Relaxed structures from a DFT study of these cases:
- a 2-atom Zn cluster on bare cubic TaN(100), distorted
- a single Zn adatom on bare cubic TaN(100), distorted
- a 3-atom Zn cluster on bare cubic TaN(100), distorted
- a 4-atom Zn cluster on bare cubic TaN(100), distorted
- a 5-atom Zn cluster on bare cubic TaN(100), distorted
- a 6-atom Zn cluster on bare cubic TaN(100), distorted

They can include metastable forms and reference structures, such as a clean host or a free molecule. Learned potentials proposed many of the starting structures, and made any amorphous part.

A slab (N48Ta48Zn5, net moment 0.3 μB), relaxed in r2SCAN+rVV10 with the first 32 atoms held:
101
Lattice="12.4087 0 0 0 12.4087 0 0 0 23.4" pbc="T T F"
N 0 0 2
N 3.102 0 2
N 6.204 0 2
N 9.307 0 2
Ta 1.551 1.551 2
Ta 4.653 1.551 2
Ta 7.755 1.551 2
Ta 10.858 1.551 2
N 0 3.102 2
N 3.102 3.102 2
N 6.204 3.102 2
N 9.307 3.102 2
Ta 1.551 4.653 2
Ta 4.653 4.653 2
Ta 7.755 4.653 2
Ta 10.858 4.653 2
N 0 6.204 2
N 3.102 6.204 2
N 6.204 6.204 2
N 9.307 6.204 2
Ta 1.551 7.755 2
Ta 4.653 7.755 2
Ta 7.755 7.755 2
Ta 10.858 7.755 2
N 0 9.306 2
N 3.102 9.306 2
N 6.204 9.306 2
N 9.307 9.306 2
Ta 1.551 10.858 2
Ta 4.653 10.858 2
Ta 7.755 10.858 2
Ta 10.858 10.858 2
N 4.675 1.355 4.119
N 10.859 1.391 4.092
N 1.541 1.701 4.114
N 7.728 1.746 4.105
Ta 6.011 3.099 4.149
Ta 12.248 3.105 4.106
N 1.55 4.483 4.138
N 7.741 4.459 4.124
N 4.668 4.834 4.132
N 10.859 4.829 4.148
Ta 0.161 6.202 4.129
Ta 6.389 6.2 4.127
N 4.674 7.571 4.107
N 10.849 7.579 4.131
N 7.743 7.937 4.136
Ta 6.021 9.309 4.142
Ta 12.25 9.303 4.127
N 1.541 10.677 4.141
N 7.737 10.665 4.104
N 4.679 11.042 4.141
N 10.852 11.015 4.087
Ta 0.151 12.402 4.122
Ta 6.403 12.404 4.139
Ta 9.16 0.002 4.183
Ta 3.227 3.087 4.225
N 1.553 7.929 4.16
Ta 3.238 9.319 4.231
Ta 9.443 3.091 4.272
Ta 2.988 6.201 4.263
Ta 9.172 6.196 4.257
Ta 9.425 9.329 4.289
Ta 2.979 12.402 4.278
Ta 4.598 1.568 6.208
N 0.049 3.095 6.237
Ta 4.558 4.707 6.223
Ta 7.799 4.7 6.213
Ta 1.643 7.701 6.241
Ta 4.557 7.743 6.215
Ta 7.817 7.74 6.225
Ta 10.774 7.804 6.222
Ta 4.579 10.837 6.227
N 12.387 0.014 6.258
Ta 1.682 1.461 6.337
Ta 7.841 1.516 6.258
Ta 10.767 1.691 6.336
Ta 10.761 4.585 6.292
Ta 1.63 4.768 6.306
N 0.03 9.275 6.349
Ta 10.807 10.717 6.329
Ta 7.839 10.893 6.303
Ta 1.643 10.993 6.29
N 9.416 0.006 6.35
N 6.168 3.116 6.389
N 6.211 6.217 6.437
N 12.398 6.235 6.357
N 6.18 9.307 6.402
N 6.216 12.406 6.358
N 3.105 3.127 6.534
N 9.176 3.153 6.608
N 9.331 6.2 6.642
N 3.066 9.315 6.614
N 9.234 9.26 6.649
N 3.236 12.404 6.678
N 3.139 6.227 6.779
Zn 0.189 3.302 8.393
Zn 9.083 12.245 8.539
Zn 0.879 0.849 8.91
Zn 11.547 11.492 8.884
Zn 10.854 1.574 9.074

A slab (N48Ta48Zn5, net moment 0.3 μB), relaxed in RPBE with the first 32 atoms held:
101
Lattice="12.4087 0 0 0 12.4087 0 0 0 23.4" pbc="T T F"
N 0 0 2
N 3.102 0 2
N 6.204 0 2
N 9.307 0 2
Ta 1.551 1.551 2
Ta 4.653 1.551 2
Ta 7.755 1.551 2
Ta 10.858 1.551 2
N 0 3.102 2
N 3.102 3.102 2
N 6.204 3.102 2
N 9.307 3.102 2
Ta 1.551 4.653 2
Ta 4.653 4.653 2
Ta 7.755 4.653 2
Ta 10.858 4.653 2
N 0 6.204 2
N 3.102 6.204 2
N 6.204 6.204 2
N 9.307 6.204 2
Ta 1.551 7.755 2
Ta 4.653 7.755 2
Ta 7.755 7.755 2
Ta 10.858 7.755 2
N 0 9.306 2
N 3.102 9.306 2
N 6.204 9.306 2
N 9.307 9.306 2
Ta 1.551 10.858 2
Ta 4.653 10.858 2
Ta 7.755 10.858 2
Ta 10.858 10.858 2
N 10.861 1.402 4.136
N 7.751 10.691 4.142
N 10.854 11.012 4.129
Ta 0.137 0.002 4.174
Ta 9.188 0 4.248
N 4.658 1.377 4.155
N 1.54 1.699 4.154
N 7.75 1.729 4.154
Ta 6.054 3.099 4.199
Ta 12.268 3.105 4.164
N 1.551 4.501 4.171
N 7.747 4.485 4.18
N 4.66 4.811 4.168
N 10.866 4.822 4.173
Ta 0.147 6.208 4.186
Ta 6.352 6.204 4.168
N 4.664 7.597 4.17
N 10.853 7.6 4.172
N 1.552 7.922 4.179
N 7.758 7.921 4.169
Ta 6.06 9.31 4.192
Ta 12.263 9.309 4.185
N 1.541 10.692 4.175
N 4.669 11.028 4.167
Ta 6.366 12.407 4.189
Ta 2.983 0.001 4.312
Ta 3.2 3.09 4.297
Ta 9.435 3.099 4.315
Ta 3 6.204 4.302
Ta 9.196 6.198 4.292
Ta 3.217 9.316 4.269
Ta 9.42 9.335 4.341
Ta 7.8 1.541 6.323
Ta 4.618 1.57 6.29
N 0.032 3.095 6.348
Ta 4.577 4.681 6.31
Ta 7.8 4.707 6.313
Ta 1.641 7.715 6.317
Ta 4.579 7.742 6.318
Ta 7.815 7.73 6.311
Ta 10.777 7.764 6.308
Ta 4.592 10.821 6.304
Ta 1.651 10.902 6.33
N 12.403 -0.001 6.366
Ta 1.654 1.473 6.418
Ta 10.775 1.654 6.415
Ta 10.779 4.634 6.353
Ta 1.614 4.721 6.389
Ta 10.837 10.754 6.41
Ta 7.827 10.899 6.385
N 9.377 0.009 6.499
N 6.184 3.12 6.524
N 12.405 6.233 6.473
N 0.033 9.273 6.465
N 6.193 9.3 6.508
N 6.199 12.403 6.467
N 6.205 6.215 6.553
N 3.107 3.111 6.677
N 9.213 3.15 6.698
N 9.261 9.274 6.732
N 9.318 6.207 6.813
N 3.089 9.298 6.787
N 3.198 12.393 6.752
N 3.128 6.214 6.871
Zn 0.204 3.546 8.794
Zn 8.804 12.173 8.945
Zn 0.862 0.945 9.136
Zn 11.41 11.473 9.13
Zn 10.714 1.647 9.258

A slab (N48Ta48Zn5), relaxed in r2SCAN+rVV10 with the first 32 atoms held:
101
Lattice="12.4087 0 0 0 12.4087 0 0 0 23.4" pbc="T T F"
N 0 0 2
N 3.102 0 2
N 6.204 0 2
N 9.307 0 2
Ta 1.551 1.551 2
Ta 4.653 1.551 2
Ta 7.755 1.551 2
Ta 10.858 1.551 2
N 0 3.102 2
N 3.102 3.102 2
N 6.204 3.102 2
N 9.307 3.102 2
Ta 1.551 4.653 2
Ta 4.653 4.653 2
Ta 7.755 4.653 2
Ta 10.858 4.653 2
N 0 6.204 2
N 3.102 6.204 2
N 6.204 6.204 2
N 9.307 6.204 2
Ta 1.551 7.755 2
Ta 4.653 7.755 2
Ta 7.755 7.755 2
Ta 10.858 7.755 2
N 0 9.306 2
N 3.102 9.306 2
N 6.204 9.306 2
N 9.307 9.306 2
Ta 1.551 10.858 2
Ta 4.653 10.858 2
Ta 7.755 10.858 2
Ta 10.858 10.858 2
Ta 2.943 0.028 4.131
Ta 9.132 0.033 4.146
N 4.661 1.393 4.116
N 10.854 1.384 4.082
N 1.547 1.736 4.08
N 7.779 1.766 4.108
Ta 3.261 3.089 4.121
Ta 9.51 3.111 4.142
N 1.569 4.507 4.107
N 7.778 4.479 4.137
N 4.633 4.84 4.127
N 10.824 4.867 4.109
Ta 2.934 6.227 4.121
Ta 9.109 6.223 4.148
N 10.833 7.587 4.139
N 1.545 7.955 4.13
N 7.781 7.963 4.104
Ta 3.249 9.324 4.127
Ta 9.499 9.332 4.128
N 1.555 10.713 4.11
N 7.784 10.697 4.143
N 4.653 11.046 4.114
N 10.856 11.079 4.104
Ta 6.341 0.031 4.238
Ta 12.275 3.115 4.21
Ta 6.336 6.212 4.217
N 4.645 7.594 4.165
Ta 6.095 9.318 4.245
Ta 12.277 9.341 4.243
Ta 0.147 0.039 4.313
Ta 6.083 3.105 4.268
Ta 0.115 6.21 4.269
Ta 7.681 1.517 6.208
Ta 4.763 4.561 6.226
Ta 7.681 4.646 6.221
Ta 10.93 4.692 6.204
Ta 1.459 7.681 6.228
Ta 10.936 7.721 6.224
Ta 4.754 7.815 6.236
Ta 7.672 7.752 6.209
Ta 4.746 10.753 6.216
Ta 7.655 10.83 6.228
Ta 10.887 10.771 6.202
Ta 4.764 1.628 6.336
Ta 10.935 1.588 6.339
N 3.101 3.128 6.278
Ta 1.459 4.77 6.32
N 3.174 12.373 6.282
Ta 1.495 1.421 6.353
N 0.035 3.136 6.438
N 9.325 3.124 6.378
N 3.117 6.223 6.361
N 9.274 6.21 6.426
N 3.11 9.289 6.362
N 9.313 9.284 6.419
Ta 1.471 10.961 6.368
N 9.263 12.393 6.382
N 12.255 12.352 6.546
N 6.175 6.199 6.618
N 0.029 9.298 6.586
N 6.178 12.387 6.589
N 6.296 3.103 6.697
N 12.355 6.224 6.739
N 6.25 9.287 6.757
Zn 12.06 1.635 8.837
Zn 3.52 1.671 8.795
Zn 1.648 3.527 8.782
Zn 1.683 12.115 8.836
Zn 1.615 1.603 10.384

A slab (N48Ta48Zn5), relaxed in RPBE with the first 32 atoms held:
101
Lattice="12.4087 0 0 0 12.4087 0 0 0 23.4" pbc="T T F"
N 0 0 2
N 3.102 0 2
N 6.204 0 2
N 9.307 0 2
Ta 1.551 1.551 2
Ta 4.653 1.551 2
Ta 7.755 1.551 2
Ta 10.858 1.551 2
N 0 3.102 2
N 3.102 3.102 2
N 6.204 3.102 2
N 9.307 3.102 2
Ta 1.551 4.653 2
Ta 4.653 4.653 2
Ta 7.755 4.653 2
Ta 10.858 4.653 2
N 0 6.204 2
N 3.102 6.204 2
N 6.204 6.204 2
N 9.307 6.204 2
Ta 1.551 7.755 2
Ta 4.653 7.755 2
Ta 7.755 7.755 2
Ta 10.858 7.755 2
N 0 9.306 2
N 3.102 9.306 2
N 6.204 9.306 2
N 9.307 9.306 2
Ta 1.551 10.858 2
Ta 4.653 10.858 2
Ta 7.755 10.858 2
Ta 10.858 10.858 2
N 4.651 1.399 4.14
N 10.872 1.388 4.118
N 1.553 1.714 4.111
N 1.551 4.499 4.14
N 1.554 10.709 4.147
Ta 2.954 0.01 4.188
Ta 9.181 0.027 4.206
N 7.762 1.73 4.158
Ta 3.25 3.101 4.179
Ta 9.469 3.095 4.189
N 7.764 4.492 4.168
N 4.644 4.817 4.159
N 10.845 4.825 4.157
Ta 2.955 6.2 4.201
Ta 9.152 6.214 4.2
N 4.639 7.602 4.17
N 10.857 7.593 4.165
N 1.55 7.921 4.169
N 7.772 7.93 4.176
Ta 3.239 9.315 4.189
Ta 9.463 9.31 4.174
N 7.776 10.711 4.178
N 4.652 11.026 4.153
N 10.865 11.04 4.161
Ta 6.309 0.023 4.299
Ta 6.083 3.1 4.298
Ta 12.289 3.097 4.265
Ta 0.116 6.194 4.316
Ta 6.304 6.211 4.259
Ta 6.105 9.309 4.269
Ta 12.299 9.329 4.288
Ta 0.138 0.022 4.368
Ta 7.692 1.505 6.299
Ta 4.747 4.663 6.309
Ta 7.681 4.703 6.311
Ta 10.904 4.698 6.293
Ta 1.491 7.707 6.313
Ta 4.75 7.743 6.311
Ta 7.682 7.714 6.325
Ta 10.917 7.734 6.303
Ta 4.728 10.784 6.296
Ta 10.874 10.792 6.3
Ta 7.671 10.864 6.31
Ta 1.496 1.453 6.439
Ta 4.735 1.595 6.41
Ta 10.903 1.574 6.429
N 3.106 3.125 6.376
Ta 1.495 4.74 6.411
N 3.155 12.376 6.399
N 0.016 3.134 6.532
N 9.303 3.124 6.467
N 3.128 6.223 6.522
N 3.115 9.286 6.467
N 9.302 9.284 6.521
Ta 1.481 10.923 6.454
N 9.275 12.389 6.521
N 9.289 6.211 6.575
N 12.292 12.359 6.648
N 6.262 3.118 6.73
N 0.011 9.289 6.704
N 6.181 12.388 6.739
N 12.375 6.226 6.809
N 6.235 9.289 6.808
N 6.197 6.205 6.892
Zn 3.596 1.658 9.016
Zn 1.635 3.621 9.027
Zn 1.661 12.005 9.046
Zn 11.944 1.662 9.052
Zn 1.594 1.587 10.673

A slab (N48Ta48Zn6), relaxed in PBEsol with the first 32 atoms held:
102
Lattice="12.4087 0 0 0 12.4087 0 0 0 23.4" pbc="T T F"
N 0 0 2
N 3.102 0 2
N 6.204 0 2
N 9.307 0 2
Ta 1.551 1.551 2
Ta 4.653 1.551 2
Ta 7.755 1.551 2
Ta 10.858 1.551 2
N 0 3.102 2
N 3.102 3.102 2
N 6.204 3.102 2
N 9.307 3.102 2
Ta 1.551 4.653 2
Ta 4.653 4.653 2
Ta 7.755 4.653 2
Ta 10.858 4.653 2
N 0 6.204 2
N 3.102 6.204 2
N 6.204 6.204 2
N 9.307 6.204 2
Ta 1.551 7.755 2
Ta 4.653 7.755 2
Ta 7.755 7.755 2
Ta 10.858 7.755 2
N 0 9.306 2
N 3.102 9.306 2
N 6.204 9.306 2
N 9.307 9.306 2
Ta 1.551 10.858 2
Ta 4.653 10.858 2
Ta 7.755 10.858 2
Ta 10.858 10.858 2
Ta 6.357 0.012 4.121
N 4.644 1.39 4.083
N 10.853 1.377 4.124
N 1.56 1.711 4.082
N 7.76 1.725 4.125
Ta 12.258 3.089 4.121
N 1.533 4.493 4.106
N 7.751 4.479 4.114
N 4.675 4.834 4.114
N 10.867 4.814 4.123
N 4.66 7.585 4.114
N 10.852 7.587 4.113
N 1.545 7.925 4.114
N 7.76 7.924 4.112
N 1.529 10.676 4.115
N 7.746 10.696 4.123
N 4.673 11.018 4.104
N 10.862 11.03 4.114
Ta 0.15 0.007 4.162
Ta 9.175 0.009 4.237
Ta 3.234 3.118 4.166
Ta 6.053 3.094 4.163
Ta 9.439 3.093 4.238
Ta 0.148 6.201 4.153
Ta 2.978 6.196 4.212
Ta 6.361 6.203 4.155
Ta 9.193 6.189 4.2
Ta 3.228 9.314 4.21
Ta 6.054 9.31 4.154
Ta 9.42 9.321 4.2
Ta 12.254 9.307 4.155
Ta 2.972 12.392 4.168
N 6.16 0.003 6.248
N 0.047 3.101 6.247
Ta 4.585 4.641 6.246
Ta 7.801 4.695 6.204
Ta 1.587 7.74 6.198
Ta 7.819 7.739 6.205
Ta 4.617 7.765 6.197
Ta 10.792 7.772 6.205
Ta 10.81 10.811 6.204
Ta 1.622 10.881 6.249
Ta 1.567 1.417 6.28
Ta 7.83 1.501 6.278
Ta 10.785 1.604 6.28
Ta 4.639 1.682 6.282
Ta 10.788 4.599 6.283
Ta 1.632 4.745 6.287
Ta 4.571 10.77 6.288
Ta 7.825 10.909 6.284
N 3.179 0.01 6.362
N 3.03 3.095 6.359
N 6.24 3.155 6.378
N 6.214 6.215 6.444
N 12.394 6.224 6.404
N 6.217 9.285 6.402
N 12.401 9.296 6.439
N 12.371 12.355 6.376
N 9.24 3.107 6.587
N 9.328 6.205 6.609
N 3.137 6.26 6.564
N 3.067 9.251 6.554
N 9.284 9.303 6.611
N 9.373 12.404 6.584
Zn 6.143 0.029 8.373
Zn 0.071 3.049 8.371
Zn 2.629 3.641 8.704
Zn 3.591 11.828 8.722
Zn 1.848 1.198 9.018
Zn 4.37 1.863 9.025

A slab (N48Ta48Zn6), relaxed in PBEsol with the first 32 atoms held:
102
Lattice="12.4087 0 0 0 12.4087 0 0 0 23.4" pbc="T T F"
N 0 0 2
N 3.102 0 2
N 6.204 0 2
N 9.307 0 2
Ta 1.551 1.551 2
Ta 4.653 1.551 2
Ta 7.755 1.551 2
Ta 10.858 1.551 2
N 0 3.102 2
N 3.102 3.102 2
N 6.204 3.102 2
N 9.307 3.102 2
Ta 1.551 4.653 2
Ta 4.653 4.653 2
Ta 7.755 4.653 2
Ta 10.858 4.653 2
N 0 6.204 2
N 3.102 6.204 2
N 6.204 6.204 2
N 9.307 6.204 2
Ta 1.551 7.755 2
Ta 4.653 7.755 2
Ta 7.755 7.755 2
Ta 10.858 7.755 2
N 0 9.306 2
N 3.102 9.306 2
N 6.204 9.306 2
N 9.307 9.306 2
Ta 1.551 10.858 2
Ta 4.653 10.858 2
Ta 7.755 10.858 2
Ta 10.858 10.858 2
Ta 2.95 -0.001 4.149
Ta 9.153 0.006 4.131
N 4.65 1.375 4.119
N 10.855 1.387 4.113
N 1.559 1.719 4.12
N 7.763 1.73 4.087
Ta 9.457 3.091 4.146
N 1.565 4.481 4.112
N 7.762 4.486 4.116
N 4.641 4.821 4.115
N 10.852 4.824 4.12
Ta 2.946 6.206 4.145
Ta 9.159 6.214 4.14
N 4.644 7.586 4.115
N 10.857 7.586 4.114
N 1.558 7.933 4.114
N 7.762 7.921 4.118
Ta 9.468 9.309 4.128
N 1.554 10.686 4.117
N 7.765 10.689 4.075
N 4.655 11.034 4.103
N 10.849 11.023 4.104
Ta 6.353 0.004 4.205
Ta 3.26 3.095 4.153
Ta 6.085 3.087 4.211
Ta 12.287 3.099 4.21
Ta 0.12 6.213 4.197
Ta 6.326 6.209 4.209
Ta 3.256 9.311 4.154
Ta 6.095 9.309 4.202
Ta 12.273 9.308 4.233
Ta 0.102 12.407 4.215
Ta 1.491 1.549 6.208
Ta 4.686 1.614 6.237
Ta 1.492 4.64 6.206
Ta 10.934 4.594 6.208
Ta 4.7 4.669 6.205
Ta 7.677 4.717 6.201
Ta 1.511 7.733 6.204
Ta 4.691 7.733 6.204
Ta 4.678 10.791 6.217
Ta 1.51 10.861 6.201
Ta 7.686 1.539 6.281
Ta 10.918 1.619 6.29
N 9.316 6.169 6.346
Ta 7.673 7.69 6.27
Ta 10.931 7.795 6.278
N 9.279 9.314 6.261
Ta 10.962 10.766 6.305
Ta 7.719 10.933 6.277
N 9.352 12.388 6.256
N 3.08 0.006 6.407
N 6.103 0.002 6.448
N 3.105 3.117 6.447
N 9.29 3.16 6.351
N 3.081 6.19 6.446
N 3.109 9.286 6.447
N 0.004 0.001 6.528
N 6.195 9.284 6.495
N 0.037 3.104 6.648
N 6.213 3.139 6.551
N 6.158 6.199 6.646
N 12.398 6.195 6.569
N 0.089 9.279 6.595
Zn 6.634 0.11 8.531
Zn 9.295 0.87 8.498
Zn 9.363 8.563 8.496
Zn 7.402 10.067 8.921
Zn 9.997 10.909 8.952
Zn 8.124 11.934 10.389

A slab (N48Ta48Zn6), relaxed in PBEsol with the first 32 atoms held:
102
Lattice="12.4087 0 0 0 12.4087 0 0 0 23.4" pbc="T T F"
N 0 0 2
N 3.102 0 2
N 6.204 0 2
N 9.307 0 2
Ta 1.551 1.551 2
Ta 4.653 1.551 2
Ta 7.755 1.551 2
Ta 10.858 1.551 2
N 0 3.102 2
N 3.102 3.102 2
N 6.204 3.102 2
N 9.307 3.102 2
Ta 1.551 4.653 2
Ta 4.653 4.653 2
Ta 7.755 4.653 2
Ta 10.858 4.653 2
N 0 6.204 2
N 3.102 6.204 2
N 6.204 6.204 2
N 9.307 6.204 2
Ta 1.551 7.755 2
Ta 4.653 7.755 2
Ta 7.755 7.755 2
Ta 10.858 7.755 2
N 0 9.306 2
N 3.102 9.306 2
N 6.204 9.306 2
N 9.307 9.306 2
Ta 1.551 10.858 2
Ta 4.653 10.858 2
Ta 7.755 10.858 2
Ta 10.858 10.858 2
Ta 2.948 0.007 4.145
N 4.647 1.385 4.114
N 10.862 1.388 4.098
N 1.555 1.735 4.111
N 7.757 1.716 4.088
Ta 9.463 3.101 4.147
N 1.555 4.484 4.076
N 7.766 4.489 4.108
N 4.65 4.833 4.112
N 10.848 4.82 4.081
Ta 9.158 6.196 4.142
N 4.647 7.582 4.111
N 10.856 7.598 4.091
N 1.559 7.929 4.11
N 7.765 7.93 4.12
Ta 3.263 9.307 4.147
Ta 9.46 9.306 4.145
N 1.567 10.688 4.114
N 7.765 10.691 4.116
N 4.64 11.03 4.112
N 10.855 11.034 4.116
Ta 0.123 0.018 4.208
Ta 6.327 0.003 4.212
Ta 9.166 0.018 4.156
Ta 3.254 3.116 4.155
Ta 6.098 3.107 4.208
Ta 12.269 3.122 4.228
Ta 0.117 6.195 4.203
Ta 2.941 6.198 4.158
Ta 6.337 6.202 4.216
Ta 6.081 9.305 4.191
Ta 12.28 9.305 4.212
Ta 1.523 1.492 6.21
Ta 4.705 1.545 6.2
Ta 4.695 4.655 6.201
Ta 7.682 7.701 6.225
Ta 1.515 7.759 6.198
Ta 4.705 7.762 6.201
Ta 10.924 10.814 6.203
Ta 1.503 10.851 6.2
Ta 4.712 10.858 6.203
Ta 7.687 10.903 6.202
Ta 7.681 1.478 6.278
Ta 10.925 1.599 6.316
N 9.259 3.092 6.289
Ta 10.901 4.568 6.315
Ta 1.527 4.686 6.305
Ta 7.667 4.727 6.31
N 9.317 6.223 6.299
Ta 10.92 7.837 6.289
N 0.102 3.074 6.445
N 3.131 3.087 6.407
N 3.107 6.227 6.431
N 12.396 6.228 6.439
N 3.125 9.313 6.441
N 9.286 9.326 6.378
N 3.099 12.39 6.448
N 9.319 12.378 6.383
N 6.194 3.102 6.51
N 6.143 6.221 6.611
N 0.047 9.319 6.607
N 6.218 9.307 6.576
N 6.16 12.391 6.62
N 12.4 12.39 6.554
Zn 8.539 2.24 8.738
Zn 10.475 6.748 8.738
Zn 0.507 4.529 8.813
Zn 8.851 4.761 8.833
Zn 10.993 2.772 8.857
Zn 10.885 4.793 10.229

A slab (N48Ta48Zn6), relaxed in PBEsol with the first 32 atoms held:
102
Lattice="12.4087 0 0 0 12.4087 0 0 0 23.4" pbc="T T F"
N 0 0 2
N 3.102 0 2
N 6.204 0 2
N 9.307 0 2
Ta 1.551 1.551 2
Ta 4.653 1.551 2
Ta 7.755 1.551 2
Ta 10.858 1.551 2
N 0 3.102 2
N 3.102 3.102 2
N 6.204 3.102 2
N 9.307 3.102 2
Ta 1.551 4.653 2
Ta 4.653 4.653 2
Ta 7.755 4.653 2
Ta 10.858 4.653 2
N 0 6.204 2
N 3.102 6.204 2
N 6.204 6.204 2
N 9.307 6.204 2
Ta 1.551 7.755 2
Ta 4.653 7.755 2
Ta 7.755 7.755 2
Ta 10.858 7.755 2
N 0 9.306 2
N 3.102 9.306 2
N 6.204 9.306 2
N 9.307 9.306 2
Ta 1.551 10.858 2
Ta 4.653 10.858 2
Ta 7.755 10.858 2
Ta 10.858 10.858 2
Ta 6.358 0.013 4.114
N 4.651 1.391 4.084
N 10.856 1.377 4.125
N 1.554 1.71 4.084
N 7.758 1.725 4.126
Ta 12.256 3.089 4.114
N 1.537 4.493 4.104
N 7.758 4.478 4.111
N 4.675 4.836 4.114
N 10.864 4.813 4.129
Ta 6.368 6.2 4.146
N 4.666 7.584 4.112
N 10.855 7.586 4.115
N 1.54 7.926 4.112
N 7.757 7.925 4.114
Ta 12.247 9.31 4.146
N 1.53 10.674 4.114
N 7.749 10.697 4.129
N 4.668 11.019 4.103
N 10.855 11.031 4.112
Ta 0.152 0.007 4.157
Ta 9.171 0.015 4.249
Ta 3.236 3.115 4.164
Ta 6.051 3.094 4.157
Ta 9.443 3.086 4.25
Ta 0.153 6.198 4.15
Ta 2.979 6.196 4.216
Ta 9.192 6.191 4.204
Ta 3.226 9.314 4.214
Ta 6.05 9.313 4.151
Ta 9.42 9.32 4.205
Ta 2.97 12.395 4.165
N 0.043 3.106 6.239
Ta 4.573 4.63 6.247
Ta 7.804 4.698 6.2
Ta 1.59 7.738 6.192
Ta 7.825 7.745 6.204
Ta 4.614 7.768 6.192
Ta 10.787 7.767 6.204
Ta 10.807 10.809 6.2
Ta 1.633 10.888 6.249
N 6.164 12.406 6.239
Ta 1.58 1.406 6.28
Ta 7.835 1.493 6.286
Ta 10.78 1.61 6.287
Ta 4.625 1.694 6.282
Ta 10.776 4.602 6.278
Ta 1.624 4.748 6.285
Ta 4.581 10.764 6.285
Ta 7.837 10.905 6.279
N 3.193 0.008 6.352
N 3.014 3.096 6.35
N 6.235 3.159 6.364
N 6.215 6.214 6.424
N 12.393 6.227 6.402
N 6.219 9.282 6.401
N 12.399 9.296 6.421
N 12.376 12.351 6.362
N 3.066 9.249 6.549
N 9.232 3.108 6.591
N 9.327 6.207 6.619
N 3.138 6.261 6.556
N 9.285 9.302 6.622
N 9.381 12.403 6.589
Zn 6.135 0.082 8.357
Zn 0.076 3.003 8.357
Zn 2.622 3.651 8.688
Zn 3.593 11.833 8.699
Zn 1.857 1.196 9.013
Zn 4.355 1.879 9.017

A slab (N48Ta48Zn6), relaxed in PBEsol with the first 32 atoms held:
102
Lattice="12.4087 0 0 0 12.4087 0 0 0 23.4" pbc="T T F"
N 0 0 2
N 3.102 0 2
N 6.204 0 2
N 9.307 0 2
Ta 1.551 1.551 2
Ta 4.653 1.551 2
Ta 7.755 1.551 2
Ta 10.858 1.551 2
N 0 3.102 2
N 3.102 3.102 2
N 6.204 3.102 2
N 9.307 3.102 2
Ta 1.551 4.653 2
Ta 4.653 4.653 2
Ta 7.755 4.653 2
Ta 10.858 4.653 2
N 0 6.204 2
N 3.102 6.204 2
N 6.204 6.204 2
N 9.307 6.204 2
Ta 1.551 7.755 2
Ta 4.653 7.755 2
Ta 7.755 7.755 2
Ta 10.858 7.755 2
N 0 9.306 2
N 3.102 9.306 2
N 6.204 9.306 2
N 9.307 9.306 2
Ta 1.551 10.858 2
Ta 4.653 10.858 2
Ta 7.755 10.858 2
Ta 10.858 10.858 2
Ta 9.149 0 4.149
N 4.651 1.376 4.114
N 10.855 1.379 4.115
N 1.554 1.72 4.112
N 7.752 1.716 4.109
N 1.564 4.458 4.117
N 7.767 4.486 4.114
N 4.65 4.82 4.12
N 10.835 4.814 4.111
Ta 2.933 6.197 4.129
N 4.641 7.583 4.119
N 10.866 7.578 4.074
N 1.55 7.908 4.084
N 7.753 7.93 4.111
Ta 3.254 9.299 4.122
N 1.558 10.687 4.093
N 7.768 10.683 4.111
N 4.639 11.027 4.128
N 10.843 11.03 4.108
Ta 3.26 3.107 4.165
Ta 6.08 3.108 4.205
Ta 9.459 3.097 4.154
Ta 12.281 3.114 4.229
Ta 0.141 6.189 4.161
Ta 6.318 6.207 4.199
Ta 9.162 6.212 4.152
Ta 6.069 9.309 4.22
Ta 9.462 9.294 4.169
Ta 12.278 9.296 4.181
Ta 0.135 12.394 4.213
Ta 2.943 12.402 4.151
Ta 6.323 12.389 4.197
Ta 1.488 1.538 6.197
Ta 4.716 1.595 6.204
Ta 7.686 1.57 6.202
Ta 10.883 1.575 6.204
Ta 1.481 4.63 6.245
Ta 7.692 4.645 6.197
Ta 7.723 7.76 6.192
Ta 10.935 10.787 6.245
Ta 7.719 10.894 6.198
Ta 4.71 4.592 6.277
Ta 10.913 4.575 6.285
N 3.112 6.205 6.258
N 12.336 6.203 6.345
Ta 1.475 7.675 6.286
Ta 4.787 7.846 6.276
Ta 10.827 7.835 6.283
N 3.069 9.297 6.251
Ta 4.736 10.788 6.271
Ta 1.507 10.939 6.285
N 3.115 0.02 6.388
N 9.292 0.014 6.42
N 3.099 3.079 6.42
N 9.273 6.19 6.381
N 0.054 9.291 6.387
N 9.274 9.347 6.428
N 12.359 0.029 6.53
N 9.296 3.094 6.464
N 6.218 6.212 6.512
N 6.188 0.005 6.578
N 0.016 3.054 6.591
N 6.305 9.332 6.586
N 6.224 3.097 6.652
Zn 3.355 9.07 8.429
Zn 3.481 6.1 8.451
Zn 11.956 5.882 8.595
Zn 11.564 8.43 8.879
Zn 1.039 10.007 8.886
Zn 1.482 7.418 9.082
